We ran HSE06 ΔSCF on r²SCAN geometries on a Ga atom (with a share of the trapped electrons; neighbours O at 1.84, 1.84 and 1.86 Å; nearest metal In at 2.57 Å; 3.54 Å from the defect) at interstitial H (charge -1; as a hydroxyl; nearest metals Zn at 2.6 Å, Zn at 2.7 Å, Zn at 2.8 Å, In at 2.9 Å and In at 3.3 Å) in amorphous InGaZnO4 quenched at 270 K/ps (remark: not checked against measurements; a learned potential made the glass; metals trap two of the electrons, and in HSE06 such forms are almost never as stable as charge +1; includes a lasting rearrangement of the glass; without the cell's charged background, about 0.2 eV higher per unit of positive charge) and found that its core-level Ga 2p binding-energy shift (relative to its element's mean in the defect-free film) is -0.77 eV.

We ran rev-vdW-DF2//r²SCAN+rVV10 on the removal of one surface atom as SiF3(g) on initially bare Si0.5Ge0.5(100), with buckled dimers (p(2×2)), after adsorbing 4.9 HF per nm² (1.23 nm² surface cell) (remark: not checked against measurements; a rebuilt layer, which a real surface needn't reach; an upper bound; one random arrangement of the alloy) and found that its removal energy (at the easiest site found, with any ligands taken from the surface) is 3.19 eV.

We ran PBE0-D3(BJ)//ωB97X-D3(BJ) on the gas-phase protolysis SiH3N(CH3)2 + HCOOH → SiH2(N(CH3)2)(OCHO) + H2 and found that its reaction enthalpy at 298 K is -91.9 kJ/mol.

When an O vacancy near the SiO2/Si3N4 interface (z = 4.1 Å into a-SiO2 (z = 0 at interface 2), bonding neighbors: 2 Si, EF = 0 at the a-Si3N4 VBM, O2 molecules as chemical potential reference) is calculated with HISS (remark: one site in one model; not converged with the cell's size; not checked against measurements), the formation energy (charge +2) is 2.46 eV and the formation energy (charge -1) is 9.21 eV.